crystal  case  method  remark  intrinsic activation energy of the surface step, from the adsorbed reactant [eV]  E_TS − E(separately adsorbed products) [eV]
reaction SiH* → H* + Si* on Si-terminated Mo3Si(110) precovered with 4.4 Cl per nm²  slab cell with a surface area of 1.35 nm²  optB88-vdW//rev-vdW-DF2  the same calculation in rev-vdW-DF2 missed its lab check on clean surfaces' barriers  0.47  0.21